Computed values

When a free-standing (010) film of 6 cation layers cut from polar orthorhombic (Pca21) ZrO2 (polar axis c, 2×1 cell, bare, doped with 2 Gd for Zr and 1 O vacancy per 54 Å² cell, dopants in the second cation layer) is calculated with r2SCAN on r2SCAN+rVV10 geometries (remark: not checked against measurements; the doped film is only metastable), the E_sol (from bixbyite Gd2O3, releasing m-ZrO2) is 0.005 eV per Gd and the ΔE_vac(doped) − ΔE_vac(undoped) with ΔE_vac taken as dopant-side face minus far face is 0.29 eV. We ran DFT-PBEsol on a Hf adatom on Mo(100) (remark: the same calculation in r2SCAN+rVV10 missed its lab check on metal adatoms; probably depends on the cell's size) and found that its atomic adsorption energy with respect to the isolated atom (negative means binding) is -7.662 eV. When the reaction Ni(Cp)* → Ni* + (Cp)* on Al-terminated NiAl(100) is calculated with rev-vdW-DF2 (remark: a much lower path may exist; the saddle is mainly another motion than the bond's breaking), the Ni–C distance in the transition state, breaking bond is 2.11 angstrom, the ν‡ (magnitude of the imaginary frequency, fixed slab) is 38 cm⁻¹, the net adsorbate charge at the transition state from Bader analysis is -2.17 e and the ZPE correction to the forward barrier is -0.07 eV. When an O atom (bonded to H and C, and to Si of the surface) of intact adsorbed MeOH on unterminated 4H-SiC(11-20) surface (coverage 0.93 per nm²) is calculated with r2SCAN+rVV10 (remark: at best metastable, as a reacted form is lower), the bonded O–H distance is 1.03 angstrom, the bonded O–C distance is 1.45 angstrom, the r(O_ads–Si_surf) is 1.81 angstrom and the z − z(top heavy atom of the adsorbate-free surface) is 1.3 angstrom. When an O atom (bonded to 1 In and 3 Zn at 2.01 to 2.13 Å) in a-In-Zn-O (cation ratio In:Zn = 1:2) (defect-free, quenched sample 7) is calculated with DFT-r2SCAN (remark: such values missed their lab check; a learned potential made the glass), the C_Q (e²qQ/h) of ¹⁷O is -1.60 MHz and the quadrupole asymmetry parameter η is 0.47. We ran ωB97M-V/SMD//B3LYP-D4 on the aqueous cleavage of the Sc-O bond of ScF2(H2O)-OSc(OH)2(H2O) (a cluster model of Sc2O3) by H2O2 (keeping its O-O bond) (3 further explicit waters, etchant at 1 mol/L, a path on which the metal first binds the new group) (remark: this method missed its lab check; includes the metal's uptake of water; the metal may hold too few waters; forms with a further bridge, which can be much lower, were left out) and found that its electronic energy of the reactant complex relative to the isolated reactants is -161.3 kJ mol⁻¹, its TS1 electronic energy relative to the free reactants (Sc-O bond forms) is -142.1 kJ mol⁻¹, its electronic energy of the first intermediate (bond intact, new non-water ligand on the metal) relative to the separated reactants is -156.8 kJ mol⁻¹, its electronic energy of the second transition state (hydrogen transfer) with respect to the isolated reactants is -151.2 kJ mol⁻¹, its Eel(INT2) − Eel(separated reactants) with the bond intact and a new non-H2O ligand on the metal is -173.3 kJ mol⁻¹ and its TS3 electronic energy (H transfer, vs. free reactants) is -161.6 kJ mol⁻¹. We ran rev-vdW-DF2//r2SCAN+rVV10 on the reaction Pd* + 2 Cl* + en(g) → Pd vacancy + PdCl2(en)(g) (en = ethylenediamine) at a top Pd atom (originally bonded to 4 Cl) on α-PdCl2 (110) (1.55 nm² cell) (remark: not checked against measurements) and found that its energy of the overall reaction per atom removed is 1.63 eV. We ran rev-vdW-DF2 on the reaction AlH(Cp)* → AlH* + (Cp)* on Al-terminated Ni2Al3(10-11) (remark: this method missed its lab check) and found that its intrinsic activation energy of the surface step, from the adsorbed reactant is 0.34 eV.